Computed values

- LaAg2AlPb [I4mm], I4mm ordering, 100% unlike pairs: r²SCAN mean atomic volume 23.7 A^3/atom
- Mg2ScAs2 [P-3m1], -3% biaxial strain parallel to (10-10): HSE06+D3(BJ) mean atomic volume 19.0 A^3/atom